[rev-vdW-DF2] solid Dy(C5Me5)2(C5HMe4) (C5HMe4 has SMILES Cc1c(C)c(C)[cH-]c1C), molecular crystal, SG P-1, 4 f.u./primitive cell: mean r(Dy–C) = 2.647 Å, shortest intermolecular C···H distance = 2.49 Å, closest intermolecular H···H contact = 2.09 Å, closest intermolecular C···C contact = 3.37 Å